First-principles data

Compound  Case  Theory  Bader net atomic charge of the reacting W at the saddle point [e]  Bader net atomic charge of the reacting C at the saddle point [e]  Bader net atomic charge of the reacting H at the saddle point [e]
bare W(110)  reaction Hf(NMe2)4 → C8H23HfN4* + H* (by C-H scission; Hf(NMe2)4 = tetrakis(dimethylamido)hafnium) at a full inhibitor layer of benzenethiol (bound by PhSH → C6H5* + S* + ½ H2; 2.0 per nm²), less one molecule per cell,, 1.48 nm² cell  r2SCAN+rVV10  0.21  0.05  -0.13